First-principles data

DFT (r2SCAN) run on Sc2NS in R3m finished: resistivity from phonons at 300 K (in the basal plane) = 31.12 μΩ cm, resistivity from phonons at 300 K (along c) = 149.4 μΩ cm, electron-phonon coupling constant λ = 0.443, electrons' mean free path at 300 K = 3.992 nm
DFT (r2SCAN) run on ZrPdSn in P6_3mc, no. 186 (remark: doubtful) finished: resistivity from phonons at 300 K (in the basal plane) = 40.30 μΩ cm, resistivity from phonons at 300 K (along c) = 102.8 μΩ cm, electron-phonon coupling constant λ = 0.172, electrons' mean free path at 300 K = 24.53 nm
DFT (PBEsol) run on TaAu3 in P4/mmm, no. 123 finished: resistivity from phonons at 300 K (in the basal plane) = 9.148 μΩ cm, resistivity from phonons at 300 K (along c) = 16.38 μΩ cm, electron-phonon coupling constant λ = 0.366, electrons' mean free path at 300 K = 9.293 nm
DFT (r2SCAN) run on fcc Cu, +2% uniaxial strain along [001] finished: resistivity from phonons at 300 K (in the basal plane) = 1.709 μΩ cm, resistivity from phonons at 300 K (along c) = 1.695 μΩ cm, electron-phonon coupling constant λ = 0.128, electrons' mean free path at 300 K = 40.14 nm; vs measured: unstrained Cu (Fm-3m): electron–phonon coupling constant = 0.13 (tunnelling); unstrained Cu (fcc, Fm-3m): resistivity = 1.7 μΩ cm (298 K), resistivity = 1.69 μΩ cm